Relaxed structures from a DFT study of Ga on Al's site at the Al core of the 90° Shockley partial in AlSb (F-43m)

They can include metastable forms and reference structures, such as a clean host or a free molecule. Learned potentials proposed many of the starting structures, and made any amorphous part.

The defect in the dipole's cell (Al287GaSb288, charge +2), relaxed in r2SCAN:
576
Lattice="21.3824 -21.4636 0.0156 23.9224 21.4636 -0.0279 0 0 17.4789" pbc="T T T"
Sb 22.241 -18.342 0.024
Al 24.733 -17.431 0.033
Sb 17.072 -14.751 0.017
Sb 24.628 -14.755 0.019
Al 19.6 -13.857 0.017
Al 27.11 -13.81 0.018
Sb 11.958 -11.183 0.028
Sb 19.564 -11.176 0.006
Sb 27.087 -11.148 0.006
Al 22.09 -10.284 0.006
Sb 29.619 -7.6 0
Al 9.368 -6.682 0.027
Al 32.134 -6.749 0.017
Sb 32.197 -4.073 0.018
Sb 9.275 -4.001 0.035
Al 4.172 -3.125 0.027
Al 1.232 0.452 0.04
Sb 8.298 3.123 0.006
Sb 38.59 3.084 0.017
Al 25.569 4.041 -0.011
Al 41.115 4.034 -0.002
Al 18.133 4.092 -0.009
Sb 33.326 6.648 0.037
Sb 18.206 6.743 0
Sb 25.688 6.715 -0.005
Al 20.708 7.622 -0.006
Al 28.225 7.6 0.005
Al 35.871 7.57 0.006
Sb 20.73 10.285 0.002
Sb 28.265 10.28 0.003
Al 15.72 11.127 0.025
Al 23.234 11.188 -0.005
Al 30.798 11.169 0.019
Sb 23.191 13.862 -0.006
Sb 30.77 13.855 0.004
Al 18.189 14.674 -0.01
Al 25.701 14.757 -0.005
Sb 25.583 17.433 -0.012
Al 20.555 18.313 -0.015
Sb 3.784 -0.458 0.118
Al 8.638 0.436 0.112
Al 33.303 3.945 0.089
Sb 15.696 13.783 0.072
Al 34.719 -3.278 0.213
Al 15.082 0.681 0.288
Sb 35.254 -0.668 0.737
Al 12.728 0.684 1.406
Sb 37.899 -0.666 1.935
Sb 13.323 -3.896 2.024
Al 13.26 -6.608 2.123
Al 15.966 -3.081 2.139
Sb 31.339 -0.499 2.122
Sb 23.93 -0.449 2.133
Al 26.486 0.47 2.09
Sb 11.939 3.187 2.072
Al 14.38 4.172 2.13
Al 9.46 7.654 2.122
Sb 18.489 -18.326 2.203
Al 21 -17.422 2.21
Sb 20.871 -14.75 2.201
Sb 28.359 -14.721 2.181
Al 15.755 -13.897 2.202
Al 23.381 -13.854 2.201
Sb 15.75 -11.194 2.194
Sb 23.342 -11.179 2.19
Sb 30.823 -11.162 2.168
Al 18.292 -10.295 2.192
Al 25.847 -10.271 2.192
Al 33.343 -10.348 2.179
Al 10.695 -10.243 2.216
Sb 33.338 -7.704 2.184
Sb 18.338 -7.606 2.186
Sb 25.879 -7.599 2.183
Sb 10.71 -7.528 2.205
Al 20.88 -6.714 2.183
Al 28.389 -6.711 2.18
Sb 5.494 -4.001 2.217
Sb 21.019 -4.032 2.177
Sb 28.49 -4.035 2.174
Al 38.264 -3.308 2.191
Al 31.004 -3.175 2.196
Al 23.562 -3.115 2.17
Sb 16.569 -0.462 2.18
Al 19.058 0.45 2.176
Al 42.808 0.474 2.166
Sb 4.599 3.115 2.196
Sb 19.306 3.12 2.169
Sb 26.838 3.133 2.163
Al 37.184 3.89 2.198
Al 21.817 4.034 2.174
Al 29.418 4.002 2.176
Al 7.052 4.082 2.155
Sb 37.134 6.609 2.183
Sb 21.931 6.705 2.178
Sb 29.505 6.69 2.183
Sb 14.454 6.807 2.177
Al 16.968 7.62 2.183
Al 24.445 7.618 2.181
Al 32.062 7.561 2.231
Sb 16.978 10.271 2.204
Sb 24.485 10.294 2.183
Sb 32.092 10.268 2.203
Al 19.476 11.166 2.186
Al 27.007 11.193 2.186
Sb 19.435 13.831 2.189
Sb 26.981 13.874 2.183
Al 21.927 14.743 2.181
Al 29.505 14.78 2.191
Sb 21.808 17.415 2.172
Al 24.297 18.329 2.173
Sb 23.951 21.002 2.196
Al 35.833 -6.856 2.298
Al 8.016 -3.051 2.256
Al 5.098 0.462 2.28
Sb 34.535 3.035 2.324
Sb 35.798 -4.206 2.426
Sb 7.696 -0.38 2.454
Al 33.789 0.456 2.656
Sb 12.786 -0.403 3.941
Al 38.911 0.454 4.239
Sb 14.509 -7.529 4.34
Al 12.161 -3.008 4.265
Sb 41.499 -0.463 4.285
Sb 27.586 -0.449 4.324
Al 15.285 0.457 4.294
Al 30.095 0.464 4.253
Sb 15.568 3.128 4.282
Al 18.071 4.025 4.338
Al 10.713 4.156 4.255
Sb 10.713 6.803 4.293
Al 13.208 7.662 4.35
Al 20.554 18.334 4.349
Sb 22.259 -18.337 4.395
Al 24.754 -17.431 4.398
Sb 17.068 -14.76 4.382
Sb 24.628 -14.761 4.386
Al 19.597 -13.864 4.383
Al 27.121 -13.858 4.377
Sb 11.96 -11.192 4.392
Sb 19.566 -11.184 4.375
Sb 27.074 -11.193 4.372
Al 22.09 -10.29 4.374
Al 29.574 -10.314 4.356
Al 14.487 -10.243 4.368
Sb 29.572 -7.663 4.363
Sb 22.13 -7.611 4.366
Al 32.094 -6.889 4.37
Al 17.078 -6.691 4.366
Al 24.649 -6.702 4.366
Al 9.456 -6.556 4.393
Sb 32.09 -4.255 4.359
Sb 39.49 -4.103 4.405
Sb 17.188 -4.003 4.353
Sb 24.777 -4.025 4.356
Sb 9.49 -3.82 4.398
Al 4.157 -3.132 4.393
Al 19.778 -3.127 4.36
Al 27.298 -3.12 4.356
Sb 3.817 -0.457 4.427
Sb 20.216 -0.468 4.376
Al 1.278 0.463 4.384
Al 22.757 0.46 4.356
Sb 23.047 3.129 4.356
Sb 30.664 3.095 4.389
Sb 38.564 3.111 4.365
Sb 8.238 3.254 4.37
Al 25.587 4.041 4.352
Al 41.108 4.026 4.351
Sb 33.322 6.638 4.444
Sb 18.176 6.693 4.363
Sb 25.706 6.721 4.36
Al 20.685 7.592 4.359
Al 28.244 7.617 4.364
Al 35.872 7.558 4.377
Sb 13.208 10.304 4.368
Sb 20.717 10.261 4.365
Sb 28.294 10.307 4.366
Al 15.73 11.116 4.395
Al 23.222 11.175 4.367
Al 30.831 11.22 4.378
Sb 15.715 13.761 4.443
Sb 23.185 13.85 4.365
Sb 30.842 13.927 4.368
Al 18.19 14.693 4.384
Al 25.694 14.75 4.365
Sb 25.573 17.424 4.359
Al 33.291 3.932 4.51
Al 34.512 -3.304 4.603
Al 8.819 0.667 4.719
Sb 34.007 -0.683 5.141
Al 11.21 0.735 5.743
Sb 31.35 -0.67 6.306
Sb 11.894 3.228 6.431
Al 14.378 4.082 6.432
Sb 15.77 -11.158 6.549
Sb 30.827 -11.163 6.541
Sb 18.349 -7.598 6.546
Al 13.259 -6.619 6.546
Sb 28.442 -4.09 6.548
Sb 21.027 -4.034 6.54
Sb 13.316 -3.901 6.537
Al 30.957 -3.3 6.532
Al 23.571 -3.118 6.545
Sb 16.39 -0.473 6.527
Sb 37.904 -0.513 6.474
Al 18.973 0.455 6.542
Al 26.456 0.486 6.535
Al 42.785 0.46 6.475
Sb 19.273 3.119 6.532
Sb 26.817 3.146 6.548
Al 21.806 4.026 6.537
Al 29.382 4.034 6.549
Sb 14.437 6.735 6.518
Sb 21.923 6.7 6.544
Al 9.47 7.648 6.491
Al 16.947 7.594 6.543
Al 24.444 7.607 6.545
Sb 24.483 10.284 6.549
Sb 26.977 13.86 6.548
Al 21.928 14.747 6.548
Al 29.501 14.759 6.548
Sb 21.812 17.425 6.537
Al 24.303 18.338 6.542
Sb 23.967 21.014 6.528
Sb 18.467 -18.336 6.567
Al 20.987 -17.435 6.576
Sb 20.861 -14.76 6.572
Sb 28.361 -14.709 6.58
Al 23.374 -13.866 6.57
Al 15.798 -13.848 6.566
Sb 23.332 -11.191 6.563
Al 18.309 -10.28 6.558
Al 25.838 -10.29 6.554
Al 33.339 -10.323 6.571
Al 10.697 -10.248 6.577
Sb 33.334 -7.675 6.581
Sb 25.861 -7.621 6.553
Sb 10.71 -7.531 6.574
Al 28.372 -6.753 6.55
Al 35.841 -6.848 6.637
Al 20.89 -6.712 6.551
Sb 5.483 -4.026 6.567
Al 38.225 -3.194 6.566
Al 8.002 -3.081 6.569
Al 15.945 -3.14 6.568
Sb 23.93 -0.453 6.555
Sb 4.607 3.128 6.575
Al 37.28 4.013 6.584
Al 7.065 4.098 6.575
Sb 29.492 6.714 6.558
Sb 37.192 6.698 6.56
Al 32.044 7.593 6.599
Sb 16.969 10.25 6.578
Sb 32.086 10.292 6.571
Al 19.473 11.139 6.551
Al 27.006 11.18 6.551
Sb 19.445 13.802 6.553
Sb 35.809 -4.197 6.716
Sb 7.469 -0.448 6.73
Al 4.953 0.461 6.652
Sb 34.741 3.085 6.7
Al 35.474 0.5 7.022
Sb 11.433 -0.378 8.337
Al 39.156 0.444 8.606
Al 30.358 0.458 8.609
Al 10.711 4.163 8.615
Al 27.116 -13.812 8.75
Sb 27.089 -11.15 8.742
Al 14.496 -10.275 8.74
Al 22.089 -10.284 8.747
Al 29.597 -10.271 8.726
Sb 14.536 -7.577 8.714
Sb 22.128 -7.604 8.742
Sb 29.621 -7.606 8.736
Al 17.094 -6.719 8.738
Al 24.651 -6.702 8.739
Sb 39.481 -4.131 8.723
Sb 17.233 -4.036 8.73
Sb 24.783 -4.021 8.734
Al 11.844 -3.052 8.661
Al 19.801 -3.14 8.73
Al 27.31 -3.111 8.729
Sb 20.156 -0.474 8.729
Sb 27.763 -0.451 8.654
Sb 41.661 -0.471 8.692
Al 22.693 0.463 8.72
Al 15.673 0.701 8.74
Sb 8.302 3.136 8.74
Sb 23.024 3.126 8.727
Sb 30.697 3.114 8.707
Sb 15.554 3.3 8.698
Al 25.567 4.044 8.731
Al 41.113 4.036 8.736
Al 18.118 4.078 8.72
Sb 18.184 6.731 8.734
Sb 25.688 6.717 8.737
Sb 10.706 6.8 8.681
Al 13.218 7.615 8.707
Al 20.699 7.61 8.731
Al 28.228 7.605 8.745
Al 35.871 7.571 8.745
Sb 13.217 10.261 8.724
Sb 20.723 10.276 8.741
Sb 28.271 10.287 8.742
Al 23.23 11.184 8.734
Sb 23.193 13.86 8.733
Sb 30.786 13.871 8.743
Al 18.188 14.672 8.729
Al 25.704 14.759 8.733
Sb 25.593 17.436 8.726
Al 20.552 18.312 8.724
Sb 22.254 -18.339 8.762
Al 24.748 -17.43 8.768
Sb 24.633 -14.755 8.756
Sb 17.071 -14.749 8.755
Al 19.599 -13.855 8.757
Sb 11.958 -11.182 8.766
Sb 19.563 -11.174 8.75
Al 9.389 -6.666 8.763
Al 32.134 -6.75 8.758
Sb 32.196 -4.074 8.757
Sb 9.31 -3.973 8.768
Al 4.185 -3.12 8.764
Al 1.248 0.455 8.778
Al 8.791 0.477 8.847
Sb 38.589 3.085 8.756
Al 33.304 3.945 8.829
Sb 33.326 6.649 8.776
Al 15.722 11.125 8.763
Al 30.805 11.18 8.758
Sb 15.696 13.781 8.811
Sb 3.811 -0.452 8.858
Al 34.718 -3.279 8.953
Sb 35.252 -0.669 9.475
Al 12.027 0.716 10.645
Sb 37.897 -0.667 10.674
Sb 13.305 -3.931 10.798
Al 26.473 0.468 10.839
Sb 18.49 -18.324 10.938
Al 21.003 -17.421 10.945
Sb 20.873 -14.749 10.938
Sb 28.36 -14.715 10.92
Al 15.755 -13.896 10.941
Al 23.383 -13.855 10.938
Sb 15.749 -11.192 10.933
Sb 23.343 -11.18 10.929
Sb 30.824 -11.159 10.908
Al 33.347 -10.352 10.92
Al 18.291 -10.292 10.937
Al 25.85 -10.275 10.93
Sb 33.339 -7.707 10.924
Sb 18.335 -7.6 10.939
Sb 25.881 -7.603 10.922
Sb 10.7 -7.537 10.948
Al 20.879 -6.713 10.928
Al 28.392 -6.717 10.917
Al 13.253 -6.642 10.874
Sb 21.014 -4.03 10.929
Sb 28.494 -4.041 10.913
Al 38.264 -3.309 10.93
Al 31.006 -3.176 10.937
Al 15.932 -3.143 10.882
Al 23.56 -3.117 10.915
Sb 31.345 -0.501 10.864
Sb 23.909 -0.449 10.895
Al 18.963 0.455 10.909
Al 42.801 0.474 10.897
Sb 4.612 3.118 10.937
Sb 19.266 3.118 10.911
Sb 26.834 3.13 10.903
Sb 11.854 3.318 10.863
Al 37.185 3.891 10.937
Al 21.797 4.028 10.911
Al 29.416 4 10.916
Al 7.061 4.092 10.905
Al 14.377 4.126 10.939
Sb 37.134 6.609 10.922
Sb 21.918 6.7 10.918
Sb 29.503 6.687 10.922
Sb 14.434 6.77 10.915
Al 16.954 7.599 10.928
Al 24.438 7.615 10.92
Al 9.458 7.66 10.869
Sb 16.968 10.254 10.943
Sb 24.483 10.293 10.922
Sb 32.088 10.265 10.943
Al 19.469 11.154 10.926
Al 27.007 11.194 10.925
Sb 19.431 13.822 10.927
Sb 26.986 13.878 10.921
Al 21.924 14.737 10.919
Al 29.513 14.787 10.929
Sb 21.806 17.41 10.909
Al 24.295 18.326 10.908
Sb 23.942 20.998 10.919
Al 10.692 -10.251 10.956
Al 35.834 -6.858 11.038
Sb 5.509 -3.989 10.955
Al 8.036 -3.042 10.99
Sb 16.383 -0.475 10.967
Al 5.139 0.471 11.008
Al 32.06 7.557 10.971
Sb 34.536 3.035 11.064
Sb 35.798 -4.208 11.165
Sb 7.779 -0.355 11.175
Al 33.792 0.456 11.397
Sb 12.713 -0.456 12.908
Al 12.113 -3.087 13.044
Sb 41.499 -0.464 13.021
Al 30.097 0.463 12.991
Al 38.911 0.453 12.977
Sb 22.258 -18.337 13.128
Al 24.752 -17.429 13.137
Sb 17.068 -14.76 13.12
Sb 24.627 -14.76 13.123
Al 19.598 -13.865 13.121
Al 27.12 -13.857 13.122
Sb 11.959 -11.195 13.133
Sb 19.567 -11.186 13.115
Sb 27.074 -11.193 13.112
Al 22.091 -10.292 13.113
Al 29.574 -10.314 13.1
Al 14.487 -10.25 13.111
Sb 29.573 -7.664 13.103
Sb 22.132 -7.613 13.106
Sb 14.507 -7.537 13.092
Al 32.095 -6.89 13.109
Al 17.068 -6.673 13.115
Al 24.651 -6.705 13.104
Al 9.443 -6.578 13.142
Sb 32.092 -4.256 13.098
Sb 39.489 -4.105 13.143
Sb 17.162 -3.975 13.12
Sb 24.779 -4.03 13.096
Al 4.154 -3.133 13.128
Al 19.755 -3.119 13.102
Al 27.3 -3.125 13.093
Sb 3.801 -0.46 13.123
Sb 27.59 -0.454 13.06
Sb 20.092 -0.449 13.141
Al 1.267 0.462 13.1
Al 22.675 0.459 13.092
Sb 15.554 3.138 13.087
Sb 23.027 3.123 13.091
Sb 30.664 3.094 13.127
Sb 38.565 3.111 13.103
Sb 8.223 3.277 13.136
Al 18.069 4.025 13.105
Al 25.573 4.034 13.086
Al 41.109 4.025 13.087
Al 10.685 4.21 13.12
Sb 18.165 6.691 13.111
Sb 25.697 6.714 13.098
Sb 10.701 6.842 13.06
Al 20.677 7.588 13.103
Al 28.237 7.611 13.102
Al 35.872 7.555 13.116
Al 13.213 7.651 13.107
Sb 13.211 10.295 13.107
Sb 20.713 10.257 13.106
Sb 28.287 10.3 13.105
Al 15.731 11.112 13.138
Al 23.218 11.172 13.107
Al 30.824 11.21 13.118
Sb 23.182 13.847 13.103
Sb 30.83 13.917 13.11
Al 18.19 14.691 13.122
Al 25.691 14.747 13.103
Sb 25.571 17.422 13.094
Al 20.553 18.332 13.086
Sb 9.453 -3.843 13.153
Al 15.215 0.489 13.17
Al 33.291 3.931 13.249
Sb 33.321 6.636 13.183
Sb 15.716 13.758 13.182
Al 34.513 -3.305 13.343
Al 8.776 0.698 13.516
Sb 34.011 -0.684 13.881
Ga 11.051 0.689 14.629
Sb 31.353 -0.67 15.043
Sb 37.909 -0.513 15.215
Al 42.786 0.459 15.21
Sb 11.9 3.171 15.209
Sb 18.465 -18.338 15.304
Al 20.984 -17.437 15.312
Sb 20.861 -14.762 15.309
Sb 28.353 -14.706 15.326
Al 15.799 -13.85 15.306
Al 23.374 -13.867 15.31
Sb 15.771 -11.161 15.291
Sb 23.332 -11.192 15.301
Sb 30.824 -11.153 15.29
Al 10.694 -10.254 15.318
Al 18.308 -10.277 15.295
Al 25.838 -10.29 15.295
Al 33.34 -10.324 15.31
Sb 33.335 -7.675 15.319
Sb 18.348 -7.594 15.283
Sb 25.862 -7.622 15.292
Sb 10.704 -7.54 15.321
Al 28.373 -6.753 15.29
Al 20.888 -6.708 15.286
Al 13.253 -6.626 15.298
Sb 28.444 -4.09 15.287
Sb 5.46 -4.04 15.307
Sb 21.021 -4.03 15.273
Sb 13.307 -3.914 15.303
Al 30.959 -3.3 15.271
Al 38.227 -3.194 15.305
Al 7.968 -3.083 15.324
Al 15.915 -3.053 15.329
Al 23.564 -3.118 15.278
Sb 23.911 -0.452 15.267
Al 18.82 0.454 15.336
Al 26.443 0.484 15.259
Sb 4.587 3.127 15.317
Sb 19.272 3.107 15.286
Sb 26.812 3.143 15.281
Al 21.797 4.018 15.277
Al 29.378 4.031 15.285
Al 37.281 4.012 15.323
Al 7.044 4.1 15.349
Al 14.384 4.062 15.281
Sb 14.431 6.721 15.274
Sb 21.918 6.694 15.285
Sb 29.489 6.711 15.296
Sb 37.193 6.697 15.3
Al 16.941 7.588 15.3
Al 24.438 7.601 15.283
Al 32.041 7.589 15.338
Al 9.46 7.66 15.266
Sb 16.967 10.246 15.32
Sb 24.478 10.278 15.288
Sb 32.082 10.286 15.311
Al 19.471 11.138 15.293
Al 27 11.172 15.29
Sb 19.444 13.801 15.292
Sb 26.966 13.851 15.287
Al 21.927 14.746 15.286
Al 29.488 14.748 15.291
Sb 21.81 17.424 15.275
Al 24.301 18.337 15.279
Sb 23.969 21.014 15.257
Al 35.842 -6.847 15.376
Sb 7.363 -0.462 15.443
Al 4.879 0.453 15.365
Sb 34.742 3.084 15.439
Sb 35.811 -4.196 15.455
Sb 16.206 -0.375 15.48
Al 35.478 0.499 15.762
Sb 11.117 -0.433 17.092
Al 39.163 0.444 17.347
Al 30.356 0.459 17.343
Al 11.785 -3.036 17.379
Sb 20.169 -0.47 17.438
Sb 41.671 -0.469 17.434
Sb 27.76 -0.45 17.379
Al 22.696 0.463 17.439
Sb 30.695 3.115 17.444
Al 10.733 4.121 17.397
Sb 10.707 6.771 17.428
Al 14.497 -10.276 17.481
Al 29.593 -10.263 17.472
Sb 14.54 -7.58 17.456
Sb 22.128 -7.603 17.476
Al 17.094 -6.704 17.471
Al 24.65 -6.7 17.476
Sb 39.483 -4.129 17.463
Sb 17.226 -4.023 17.457
Sb 24.781 -4.02 17.467
Al 19.793 -3.132 17.463
Al 27.308 -3.11 17.464
Sb 23.03 3.126 17.463
Sb 15.642 3.265 17.468
Al 13.211 7.619 17.456
Sb 13.214 10.265 17.463
